First-principles data

NH2NH on Me-amd-precovered Rh(111) (2.5 Me-amd/nm²), 1.57 nm² cell, Me-amd: N,N'-dimethylacetamidinate by rev-vdW-DF2 => shortest adsorbate-to-substrate N–Rh bond distance 2.07 Å, N-H bond length of the adsorbed species 1.03 Å, length of the N–N bond in the adsorbed state 1.44 Å